| Crystal | Case | Method | Remark | Result |
|---|---|---|---|---|
| gas-phase reaction [AlH2(NEt2)]2 → 2 AlH2(NEt2) | - | a collision-limit estimate on ωB97M(2)//PBE0-D3(BJ) | not checked against measurements | common logarithm of an upper bound on the high-pressure-limit rate constant in s⁻¹ at 200 °C -4.9; common logarithm of an upper bound on the high-pressure-limit rate constant in s⁻¹ at 300 °C -0.4; common logarithm of an upper bound on the high-pressure-limit rate constant in s⁻¹ at 400 °C 2.6 |
| a 6-atom In cluster on α-cristobalite SiO2(101) with 4.9 F per nm² | unreacted with the surface | r2SCAN+rVV10 | this method missed its lab check; the flat form isn't level | energy of the heaped or upright form less the flat-lying form -0.41 eV |
| β-Si3N4(0001) surface terminated with 6.0 F and 6.0 NH per nm² | ligand transfer F* + Al(CH3)3 → CH3* + AlF(CH3)2, which hands CH3 to a top Si atom (originally bonded to 3 N and 1 F), 1.50 nm² slab cell | r2SCAN+rVV10 | - | ZPE correction to the activation energy from the adsorbed state 0.05 eV; ZPVE correction to the saddle-point energy relative to isolated reactants 0.11 eV; zero-point correction to the adsorption energy before reaction 0.06 eV; change in zero-point energy from the separated reactants to the separated products 0.05 eV |
| Ir(111) slab with a single Ga-for-Ir substitution at 4.4 Å depth | - | rev-vdW-DF2 | - | vertical position of Ga above the clean surface's outermost atoms -4.41 angstrom; distance of Ga from the ideal lattice position 0.01 angstrom; closest gallium–iridium contact distance 2.73 angstrom; net Bader charge of Ga 0.81 e; maximum host-atom displacement Δr_max 0.03 angstrom |
| isolated system of one neutral hydrogen atom and one neutral tellurium atom | lowest state found, E(AB) − E(A) − E(B) | scalar-relativistic LDA | not checked against measurements | potential energy of interaction with the atoms 0.25 Å apart 686.6 eV; potential energy of interaction with the atoms 0.3 Å apart 462.6 eV; potential energy of interaction with the atoms 0.35 Å apart 319.8 eV; potential energy of interaction with the atoms 0.4 Å apart 226.9 eV; potential energy of interaction with the atoms 0.45 Å apart 165.2 eV; potential energy of interaction with the atoms 0.5 Å apart 123.3 eV |
| ZnEt2 adsorbed on a free monolayer of WSe2 | adsorbed without dissociation, 0.66/nm² | r2SCAN+rVV10 | not checked against measurements | binding energy to the surface (negative if bound) -0.51 eV |
| clean cobalt (0001) surface | ordered monolayer of the phosphonic acid C2H7O3P (R-PO(OH)2 → RPO3H* + ½ H2, R = ethyl), surface density 3.17 molecules per nm², 1 in each cell | optB88-vdW on rev-vdW-DF2 geometries | not checked against measurements; uncertain by about 0.2 μB | FM slab spin moment difference, coated minus uncoated 0.0 μB per molecule |
| In on free-standing graphene with an O_4 divacancy (O substituting rim carbons) | - | RPBE on r2SCAN+rVV10 geometries | the same calculation in r2SCAN+rVV10 missed its lab check | binding strength at the deepest site, measured from the isolated atom (positive if bound) 0.38 eV; penetration transition-state energy vs. free atom 2.52 eV; energy at the most stable site relative to an adatom on the pristine sheet -0.01 eV; energy at the top of the pass-through path measured from the adatom state on the pristine monolayer 2.89 eV |
| unimolecular gas-phase decomposition of Sn(GeH3)Cl3 to SnCl3 + GeH3 | - | r2SCAN-D4//ωB97X-D3(BJ) | not checked against measurements | D_0 2.47 eV |
| a-Si:H supercell of composition H12Si108 (hydrogen atomic fraction 10%) | reaction Si-H + H2O → Si-OH + H2 of one molecule with one Si-H bond, at one 1.5 Å bond picked for a low transition state, with the attacked Si bonded to H at 1.50, Si at 2.32, Si at 2.37 and Si at 2.38 Å, and the leaving H to 1 Si, at the transition state | r2SCAN+rVV10 | a learned potential made the glass; other bonds change too | magnitude of the imaginary frequency with all other glass atoms fixed 184 cm⁻¹; leaving-group distance d(Si–H_lg) at the attacked Si 2.29 angstrom; interatomic distance from the attacked Si center to the O of the reacting molecule 1.87 angstrom; distance between the attacking molecule's oxygen and the transferring hydrogen 0.99 angstrom; separation between the leaving and transferred hydrogen atoms 1.70 angstrom |
| slab model of the orthorhombic Pbcn HfO2 (111) surface (free-standing, 5 cation layers) | indexing cell 4.9 × 5.7 × 5.2 Å, biaxial strain: +1.5%, adsorbates: none | one-shot HSE06 on r2SCAN+rVV10 orbitals and geometries | not checked against measurements; the k-mesh can miss a band edge | ionisation potential averaged over the two faces 7.69 eV; electron affinity E_vac − EC (avg. of both sides) 2.04 eV; theoretical band gap Eg (counting any surface states) 5.65 eV |
| Pt-doped W(110) (one substitutional Pt in the topmost layer) | - | BEEF-vdW on rescaled rev-vdW-DF2 geometries | the same calculation in rev-vdW-DF2 missed its lab check on pure metals | substitutional energy of Pt at the W site (μ_Pt and μ_W from the pure solids) -0.83 eV; impurity segregation energy, E(this site) − E(same site type 4.4 Å deep) -1.78 eV |